DFT results

ordered Hg$_{0.45}$Cd$_{0.55}$Te$_{0.2}$S$_{0.8}$ in No. 81, start: HSE06 | GW (G0W0@HSE06) | calculated E$_{gap}$: 1.3 eV
MgCdPtO$_{4}$ in No. 9 | r²SCAN | calculated E$_{gap}$: 1.7 eV
Mg9Sb2PN3 in P4/mmm | HSE06 | calculated E$_{gap}$: 1.7 eV
ordered Hg$_{0.5}$Cd$_{0.5}$Te$_{0.25}$Se$_{0.75}$ in No. 5 | HSE06 | calculated E$_{gap}$: 0.7 eV
Mg$_{14}$Cd$_{7}$Zn$_{14}$GeSe$_{34}$ in No. 8 | HSEsol | calculated E$_{gap}$: 1.4 eV
Li$_{14}$MnN$_{5}$ in No. 63 | HSE06 | calculated E$_{gap}$: 0.8 eV
Sc15HfIrSi15O56 in C2 | r²SCAN | calculated E$_{gap}$: 2.0 eV
barium germanate (BaGeO$_{3}$) in No. 62 | r²SCAN | calculated E$_{gap}$: 4.1 eV
ScSeBr in No. 59 | r²SCAN+rVV10 | calculated E$_{gap}$: 1.8 eV
BaSc$_{2}$S$_{4}$ in No. 62 | HSE06 | calculated E$_{gap}$: 2.3 eV
BaYCuTe3 in Cmcm | HSE06 | calculated E$_{gap}$: 1.2 eV
rubidium germanium bromide (RbGeBr$_{3}$) in No. 161 | HSE06+D3 | calculated E$_{gap}$: 1.5 eV; vs measured: RbGeBr3 (perovskite): band gap = 2.74 eV
Ti$_{4}$C$_{3}$Se in No. 166 | r²SCAN | calculated E$_{gap}$: 0.0 eV
CaTa$_{8}$O$_{18}$F$_{6}$ in No. 47 | HSE06 | calculated E$_{gap}$: 3.8 eV
CoRu3Si4 in Im-3m | r²SCAN | calculated E$_{gap}$: 0.0 eV
Zr$_{24}$N$_{31}$ in No. 6 | r²SCAN | calculated E$_{gap}$: 0.0 eV